First-principles data

| Formula | Space group | System | Theory | Remark | Result |
|---|---|---|---|---|---|
| IrBiO4 | P21/c | (001) surface, 11.0 Å film | N12 | - | E_vac − E_F 5.06 eV |
| hexagonal-diamond germanium | P63/mmc | Pb_Ge center, 1-in-48 replacement | r2SCAN+rVV10+SOC | doubtful: it includes the strain energy of another functional's geometry | substitution energy 0.91 eV |
| BaCuSb | P63/mmc | (11-20) surface, 9.1 Å film | PBEsol | - | surface formation energy 0.73 J m-2 |
| 1T-PtSe2 | P-3m1 | Ir substituting for Pt, 1 in 18 | HSE06 | doubtful: it includes the strain energy of another functional's geometry | substitution energy 0.09 eV |
| AlInZnTe4 | I-4 | Zr_In center, 1-in-5 replacement | r2SCAN+D3(BJ) | doubtful: it includes the strain energy of another functional's geometry | substitution energy 0.17 eV |
| Ga2InP3 | P3m1 | Si_Ga center (site 3 of 4), 1-in-12 replacement | HSE06 | doubtful: it includes the strain energy of another functional's geometry | substitution energy 1.83 eV |
| LaFAt2 | R3m | 2D slab, N = 3 layers | HSE06+D3 | doubtful: the result may have an error that comes from the set-up or the analysis | ionization energy 6.33 eV |
| AuAgS | P21/m | Va_Au^{0} center, 36-atom host supercell | r2SCAN+D3(BJ) | - | calculated largest energy gap near the Fermi level 1.035 eV; calculated energy gap between occupied and unoccupied states 0.000 eV |
| VHf3C2As2 | P3m1 | H_i^{0} center, supercell size: 32 atoms, reference: pure elements | r2SCAN+SOC | doubtful: it includes the strain energy of another functional's geometry | formation energy E_f 0.53 eV |
| Mn2Rb3Br7 | I4/mmm | Va_Br^{0} center (site 1 of 3), supercell size: 24 atoms, reference: pure elements | PBEsol | not the ground state | formation energy E_f 2.69 eV |
| Zn2MnN3 (100) surface | Cmc21 | d_slab = 9.4 Å | r2SCAN+rVV10 | not the ground state; doubtful: it includes the strain energy of another functional's geometry | surface formation energy 1.39 J m-2 |
| InTa4C3 | P63/mmc | Pb_In center, with 16.7% lead | r²SCAN | - | length of lattice vector a 3.154 Å; c lattice constant 24.89 Å; doped-site bond distance d_avg, averaged over the 12 nearest neighbours 3.107 Å; per-atom volume change ΔV/V_0 0.358 % |